{"compound": "rhombohedral Sr₃CaRhO₆", "space_group": "R3̄c", "method": "r2SCAN shifted to the HSE06 gap", "direct contribution to the absorption coefficient at 589 nm [per μm]": 9.8}
{"compound": "Tl2CuAuCl6", "space_group": "I4/mmm", "method": "r2SCAN shifted to the HSE06 gap + spin-orbit coupling", "direct contribution to the absorption coefficient at 589 nm [per μm]": 35}
{"compound": "monoclinic AuAmBr₆", "space_group": "C2/m", "method": "r2SCAN+rVV10 shifted to the HSE06 gap", "direct contribution to the absorption coefficient at 589 nm [per μm]": 6.3}
{"compound": "monoclinic RbIrHCl₆", "space_group": "Pm", "method": "r2SCAN+rVV10 shifted to the HSE06 gap", "direct contribution to the absorption coefficient at 589 nm [per μm]": 39}
{"compound": "Ca2AsP", "space_group": "P-6m2", "method": "r2SCAN+rVV10 shifted to the HSE06 gap", "direct contribution to the absorption coefficient at 589 nm [per μm]": 5.2}
{"compound": "C28H32O4S2", "space_group": "P-1", "method": "r2SCAN+rVV10 shifted to the HSE06 gap", "direct contribution to the absorption coefficient at 589 nm [per μm]": 13, "ideal solar cell efficiency for a 0.5 μm thick absorber with direct absorption only [%]": 23.8}
{"compound": "orthorhombic K₂AuH", "space_group": "Cmcm", "method": "r2SCAN+rVV10 shifted to the HSE06 gap", "direct contribution to the absorption coefficient at 589 nm [per μm]": 12}
{"compound": "monoclinic Rb₂TiSb₂Se₆", "space_group": "C2/m", "method": "r2SCAN+rVV10 shifted to the HSE06 gap", "direct contribution to the absorption coefficient at 589 nm [per μm]": 17}
{"compound": "IrSI", "space_group": "Pmmn", "method": "r2SCAN+rVV10 shifted to the HSE06 gap", "direct contribution to the absorption coefficient at 589 nm [per μm]": 28}
{"compound": "TiTaO4", "space_group": "Cmm2", "method": "r2SCAN+U shifted to the HSE06 gap", "direct contribution to the absorption coefficient at 589 nm [per μm]": 8.8}
{"compound": "Ca5Y3Mn3Ti5O24", "space_group": "P1", "method": "r2SCAN+U shifted to the HSE06 gap", "direct contribution to the absorption coefficient at 589 nm [per μm]": 7.5}
{"compound": "rhombohedral Na₆PtAs₂", "space_group": "R3̄m", "method": "r2SCAN shifted to the HSE06 gap", "direct contribution to the absorption coefficient at 589 nm [per μm]": 20}
{"compound": "RaTe2", "space_group": "C2/c", "method": "r2SCAN+rVV10 shifted to the HSE06 gap", "direct contribution to the absorption coefficient at 589 nm [per μm]": 31}
{"compound": "monoclinic YSe₂", "space_group": "P2₁/c", "method": "r2SCAN shifted to the HSE06 gap", "direct contribution to the absorption coefficient at 589 nm [per μm]": 51}
{"compound": "triclinic MnN₂S₂", "space_group": "P1̄", "method": "r2SCAN+rVV10 shifted to the HSE06 gap", "direct contribution to the absorption coefficient at 589 nm [per μm]": 22}
{"compound": "monoclinic Na₃Sn₂TaSe₆", "space_group": "C2/m", "method": "r2SCAN+rVV10 shifted to the HSE06 gap", "direct contribution to the absorption coefficient at 589 nm [per μm]": 18}